First-principles data

| Formula | Symmetry | System | Functional | Calculated band gap [eV] |
|---|---|---|---|---|
| Cl6Cs2LiTl | Fm-3m | +1.5% biaxial strain in the (001) plane | LDA | 1.43 |
| AsBiCaO6 | P312 | +0.5% biaxial strain in the (11-20) plane | HSE06 | 3.25 |
| MgO4Se | I-4 | -1.5% biaxial strain in the (001) plane | LDA | 4.15 |
| AuIn3Zr4 | P4/mmm | - | optB88-vdW | 0.00 |